DFT results

Within r²SCAN+rVV10//rev-vdW-DF2, BH2I on Mo(321) (remark: the same calculation in rev-vdW-DF2 missed its lab check) is found to have an adsorption energy (negative values indicate binding) of -3.64 eV and a formation energy (gas-phase references: BH3, HI, H2) of -4.34 eV.
An In atom (with a share of the trapped electrons; neighbours O at 2.12, 2.16, 2.18, 2.25 and 2.48 Å; nearest metal In at 2.74 Å; 5.03 Å from the defect) at interstitial H (charge -1; as a hydroxyl; nearest metals In at 2.6 Å, Zn at 2.6 Å, In at 2.7 Å, In at 2.8 Å and Zn at 2.9 Å) in a-InGaZnO (In:Ga:Zn = 10:1:1) was studied in DFT-r2SCAN (remark: a learned potential made the glass; it may ionize in a larger cell; metals trap two of the electrons, and in HSE06 such forms are almost never as stable as charge +1), where its increase in s-electron count within the atomic sphere relative to the same atom without the defect equals 0.11.
The reaction RuO4 → RuO4* (between the inhibitors) at a full inhibitor layer of butanoic acid (bound by nPrCOOH → C4H7O2* + ½ H2; 6.1 per nm²), less one molecule per cell, on clean (111) facet of Cu (1.48 nm² supercell, gas pressure 10 Pa) was studied in transition-state theory on rev-vdW-DF2//r²SCAN+rVV10 (remark: not checked against measurements; from a constrained structure, not a true saddle; the inhibitors move aside, over an unknown barrier; the top may be a constrained point on the way into the layer; with estimated vibrations), where its log10(k_rev/s⁻¹) at 250 °C equals -3.9 and its log10 of the reactive sticking coefficient at 250 °C equals -1.5.
BO/CoSi2(111) (Si-terminated) was studied in RPBE//rev-vdW-DF2 (remark: the same calculation in rev-vdW-DF2 missed its lab check), where its formation energy (gas-phase references: BH3, H2O, H2) equals -1.54 eV.
the gas-phase dissociative ionization e⁻ + GeH(SiH3) → Ge(SiH3)⁺ + H + 2 e⁻ was studied in CCSD(T)//ωB97X-D3(BJ) (remark: not checked against measurements), where its thermodynamic energy threshold E_thr at 0 K equals 10.42 eV.
Within r²SCAN+rVV10, the reaction B(CH3)3(g) → B(CH3)2* + CH3* (dissociative adsorption) at two neighbouring atoms of a step's edge (bare Si and bare Si) on otherwise H-passivated 4H-SiC(000-1) surface with bilayer-high steps (cell cross-section 2.62 nm² parallel to the surface) (remark: this method missed its lab check on barriers; a spin crossing wasn't calculated; a structure isn't fully relaxed; its electronic state is in doubt) is found to have an apparent barrier referenced to separated reactants of -0.79 eV.
the third transition state in the aqueous cleavage of the Si-O bond of Si(OH)2F-OSiH3 (a cluster model of SiO2) by HF (3 further explicit waters, etchant at 1 mol/L, associative path; at this point: Si-O breaks) was studied in B3LYP-D4/C-PCM, where its d(Si–O) for the bond to the leaving group equals 2.235 Å and its imag. freq. (abs. value) equals 146 1/cm.
Within binary-encounter-Bethe (BEB) theory on Hartree-Fock orbitals with an ωB97M-V threshold, gaseous MnH(CO) (name: carbonylhydridomanganese) (remark: not checked against measurements; Hartree-Fock's electronic state may differ from DFT's) is found to have a k_iz (Maxwellian, T_e = 2 eV) of 3.7e-16 m³/s, a k_iz (Maxwellian, T_e = 3 eV) of 2.1e-15 m³/s, a k_iz (Maxwellian, T_e = 5 eV) of 1.1e-14 m³/s and a k_iz (Maxwellian, T_e = 10 eV) of 4.8e-14 m³/s.
Within r²SCAN with semicore states, an In atom (bonded to 6 O at 2.05 to 2.44 Å) in amorphous In-Ga-Zn oxide (In:Ga:Zn = 3:2:1) (defect-free, quenched sample 2) (remark: such values missed their lab check, which had only other elements; a learned potential made the glass; the sign means little, as η is near 1) is found to have a C_Q(¹¹⁵In) of 348 MHz.
Within r²SCAN-D4//ωB97X-D3(BJ), the reaction ZrF4(NH3)(g) + e⁻ → ZrF4⁻(g) + NH3⁺(g) + e⁻ (remark: not checked against measurements) is found to have a thermodynamic energy threshold E_thr at 0 K of 10.29 eV.
Within transition-state theory on r²SCAN+rVV10, the reaction C5H7O2* + H2O → Hacac + OH* at a full inhibitor layer of acetylacetone (enol) (bound by Hacac + OH* → C5H7O2* + H2O; 2.8 per nm²) on Cu2O(100) with a bridging OH density of 5.6 nm⁻², as a model of the native oxide on Cu (1.43 nm² supercell, gas pressure 10 Pa) (remark: this method missed its lab check on layers' densities and losses; a higher saddle may lie on the way; the saddle covers only part of the step; the top comes before the co-reactant splits) is found to have a log10(r_net / s⁻¹) per site at 150 °C, competing reactions neglected of -3.3, a log10(r_net / s⁻¹) per site at 250 °C, competing reactions neglected of -2.5, a log10(r_net / s⁻¹) per site at 350 °C, competing reactions neglected of -2.0 and a log10(r_net / s⁻¹) per site at 450 °C, competing reactions neglected of -1.6.
Within r²SCAN+rVV10, Fe adatom on a free-standing 1H-WS2 monolayer with a V_S2 column vacancy (top and bottom S of the same column missing) (adsorbed state, relaxed) is found to have an atoms-in-molecules (AIM) charge on Fe of 0.34 e, a Hirshfeld spin population of Fe, N↑ − N↓ of 2.68 μ_B, a M_tot of 2 μ_B and a shortest Fe-W distance of 2.50 Å.